Crystal  Symmetry  Functional  Figure of merit zT at 600 K and optimal hole doping, with κ_l scaled from its 300 K value
Ge8Se7S  P-1  derived from AMSET without the carriers' screening of phonons (r2SCAN's bands fitted to HSE06's, with spin-orbit coupling), and from the phonons' Boltzmann equation (r2SCAN+rVV10)  0.4